Computed values

ZrTiO₄(100) slab (P4̄2₁m), 9.4 Å thick layer by PBEsol -> electron affinity 4.46 eV
LaIrZn(112̄0) slab (P6̄m2), 4.3 Å thick layer by r2SCAN+D3(BJ)-ATM+SOC (remark: doubtful) -> density of states within about 0.2 eV of the Fermi level 0.367 states/eV per atom
Ti₂SiMoC₄ (P3m1), Ga on the Si site (Ga_Si) (site 1 of 2), sublattice concentration 1/6 by HSE06 -> substitution energy 0.57 eV
Ag₂SiTe₃ (Imm2) by PET-OMat-S (machine-learned potential) (remark: without LO-TO splitting) -> highest zone-center phonon 338 cm⁻¹